bare tungsten(110), reaction [C6H6N]* + HfCpCl3 → Cl* + [C6H6N]Hf(C5H5)Cl2* (HfCpCl3 = trichloro(cyclopentadienyl)hafnium) at a full inhibitor layer of aniline (bound by aniline → C6H6N* + ½ H2; 2.7 per nm²), 1.48 nm² supercell, gas pressure 10 Pa | transition-state theory on rev-vdW-DF2//r2SCAN+rVV10 (remark: not checked against measurements; an unconfirmed saddle; the product can fall back, so it assumes a further step that takes 1 s; with estimated vibrations) | log10 of the net rate per site in s⁻¹, ignoring competing reactions (150 °C): -7.2 | log10 of the net rate per site in s⁻¹, ignoring competing reactions (250 °C): -8.6 | log10 of the net rate per site in s⁻¹, ignoring competing reactions (350 °C): -9.6
amorphous Si3N4 with 4.3×10¹⁴ cm⁻² NH2 and 4.3×10¹⁴ cm⁻² NH, reaction [C8H18O3P]* + Mo(CO)6 → [C8H18O3P]Mo(CO)5* + CO at a full inhibitor layer of octylphosphonic acid (bound by OctPO3H2 + NH2* → PC8H18O3* + NH3; 4.3 per nm²), less one molecule per cell,, 1.16 nm² supercell, gas pressure 10 Pa | transition-state theory on r2SCAN+rVV10 (remark: not checked against measurements; its edge-sharing tetrahedra may be unusually reactive; one patch of a glass that a learned potential made; the reference layer relaxed to a lower form; the slab has a lower form; with estimated vibrations) | log10 of the net rate per site in s⁻¹, ignoring competing reactions (150 °C): -17.8 | log10 of the net rate per site in s⁻¹, ignoring competing reactions (250 °C): -14.5 | log10 of the net rate per site in s⁻¹, ignoring competing reactions (350 °C): -12.2
OH-terminated amorphous HfO2 (6.7 OH nm⁻²), reaction O-H* + Hf(MeCp)2Me2 → O-Hf(MeCp)2Me* + CH4 (Hf(MeCp)2Me2 = dimethylbis(methylcyclopentadienyl)hafnium) at a full inhibitor layer of acetylacetone (enol) (bound by Hacac + OH* → C5H7O2* + H2O; 3.3 per nm²), 1.19 nm² supercell, gas pressure 10 Pa | transition-state theory on rev-vdW-DF2//r2SCAN+rVV10 (remark: not checked against measurements; from a constrained structure, not a true saddle; one patch of a glass that a learned potential made; the final products' energy is unknown; with estimated vibrations) | log10 of the net rate per site in s⁻¹, ignoring competing reactions (150 °C): -40.6 | log10 of the net rate per site in s⁻¹, ignoring competing reactions (250 °C): -33.4 | log10 of the net rate per site in s⁻¹, ignoring competing reactions (350 °C): -28.6
bare copper(111), reaction C8H17S* + H2O → OctSH + OH* at a full inhibitor layer of 1-octanethiol (bound by OctSH → C8H17S* + ½ H2; 6.1 per nm²), 1.48 nm² supercell, gas pressure 10 Pa | transition-state theory on optB88-vdW//r2SCAN+rVV10 (remark: r2SCAN+rVV10 missed its lab check on layers' densities and losses; a higher saddle may lie on the way; a lower path may exist) | log10 of the net rate per site in s⁻¹, ignoring competing reactions (150 °C): -21.3 | log10 of the net rate per site in s⁻¹, ignoring competing reactions (250 °C): -15.5 | log10 of the net rate per site in s⁻¹, ignoring competing reactions (350 °C): -11.6 | log10 of the net rate per site in s⁻¹, ignoring competing reactions (450 °C): -8.7